DFT results

| formula | space group | system | theory | remark | spin-up minus spin-down p occupation in the atom's PAW sphere [electrons] |
|---|---|---|---|---|---|
| monoclinic ZrO2 | P21/c | Fe on Zr's site, charge +1, spin 5/2, about C1 symmetry, nucleus: O with 1 Fe at 1.80 Å and 2 Zr at 2.17 to 2.21 Å, 1.8 Å from the atom with the most spin | HSE | - | 0.095 |
| aluminum nitride | - | O_N-v_Al pair, charge 0, spin 1, about Cs symmetry, nucleus: N with 3 Al at 1.82 to 1.83 Å, 3.36 Å from the atom with the most spin | HSE | - | 0.165 |
| disilicon dinitride oxide | Cmc21 | v_O, charge +1, spin 1/2, about Cs symmetry, nucleus: N with 3 Si at 1.69 to 1.75 Å, 1.69 Å from the atom with the most spin, mean of 2 alike, the lower in isotropic coupling's size of 2 such | HSE | this charge is never the stable one | 0.035 |
| anatase (titanium dioxide) | - | Al_Ti, charge +1, spin 1, about Cs symmetry, nucleus: O with 1 Al at 1.87 Å and 2 Ti at 1.88 to 2.04 Å, 2.65 Å from the atom with the most spin, mean of 2 alike | HSE | a lower, rearranged state exists | 0.040 |
| alpha-quartz silica | - | Li_i, charge 0, spin 1/2, about C1 symmetry, nucleus: O with 2 Si at 1.61 to 1.75 Å and 1 Li at 1.86 Å, 1.75 Å from the atom with the most spin | HSE | this charge is never the stable one; its structure isn't quite that of the measured centre | 0.003 |
| IGZO | P2/m | Se_O, Ga and Zn ordered in rows, charge +3, spin 1/2, on the O site with 1 Ga and 3 In at a mean 2.15 Å, about C1 symmetry, nucleus: O with 1 Se at 1.84 Å, 1 Ga at 1.93 Å and 1 Zn at 2.11 Å, 1.84 Å from the atom with the most spin | HSE | this charge is never the stable one | 0.025 |
| β-Si3N4 | P63/m | Ga on Si's site, charge 0, spin 1/2, about Cs symmetry, nucleus: N with 2 Si at 1.77 Å and 1 Ga at 1.95 Å, with the most spin | HSE | - | 0.476 |
| baddeleyite-type hafnium oxide | - | Cu_i, charge +2, spin 1/2, about Ci symmetry, nucleus: O with 1 Cu at 1.90 Å and 3 Hf at 2.14 to 2.20 Å, 1.9 Å from the atom with the most spin, mean of 2 alike | HSE | - | 0.077 |
| c-boron nitride | - | v_B-v_N pair, charge -1, spin 1/2, about Cs symmetry, nucleus: N with 3 B at 1.51 to 1.52 Å, with the most spin | HSE | - | 0.449 |
| zinc oxide | - | Mg_Zn-v_Zn pair, charge 0, spin 1, about C1 symmetry, nucleus: O with 3 Zn at 2.00 to 2.01 Å, 3.66 Å from the atom with the most spin | HSE | - | 0.675 |
| bixbyite indium oxide | - | Ga_In-v_In pair, charge 0, spin 1/2, on the In site with 6 O at a mean 2.19 Å and the In site with 6 O at a mean 2.19 Å, about C1 symmetry, nucleus: O with 4 In at 2.17 to 2.23 Å, 3.6 Å from the atom with the most spin | HSE | - | 0.015 |
| theta-alumina | C2/m | v_Al-v_O pair, charge -2, spin 1/2, on the Al site with 4 O at a mean 1.77 Å and the O site with 3 Al at a mean 1.83 Å, about Cs symmetry, nucleus: O with 3 Al at 1.75 to 1.85 Å, 1.85 Å from the atom with the most spin, mean of 2 alike | HSE | - | 0.014 |
| monoclinic gallium oxide | - | C_O, charge +3, spin 1/2, on the O site with 3 Ga at a mean 1.91 Å, about C1 symmetry, nucleus: O with 1 C at 1.40 Å and 2 Ga at 1.95 to 2.04 Å, 1.4 Å from the atom with the most spin | HSE | this charge is never the stable one | 0.065 |
| A-lanthanum oxide | - | v_La, charge -2, spin 1/2, about Cs symmetry, nucleus: O with 1 O at 2.41 Å and 6 La at 2.73 to 2.87 Å, with the most spin | HSE | this charge is never the stable one; the state is in doubt | 0.561 |
| 4H-SiC | P63mc | N on C's site next to interstitial N, 4H polytype, charge +1, spin 1/2, on the quasi-cubic site of C, about Cs symmetry, nucleus: N with 4 Si at 1.85 to 1.92 Å, part of the defect, 3.78 Å from the atom with the most spin | HSE | - | 0.007 |
| ordered Hf0.5Zr0.5O2 | Pc | Ge_Hf, polar orthorhombic phase, Hf and Zr in alternate (001) planes, charge -1, spin 1/2, about C1 symmetry, nucleus: O with 1 Hf at 2.09 Å, 2 Zr at 2.10 to 2.22 Å and 1 Ge at 2.39 Å, 2.39 Å from the atom with the most spin | HSE | this charge is never the stable one | 0.029 |
| cassiterite (tin dioxide) | - | Al_Sn, charge 0, spin 1/2, about C2v symmetry, nucleus: O with 1 Al at 2.12 Å and 2 Sn at 2.21 Å, with the most spin | HSE | - | 0.700 |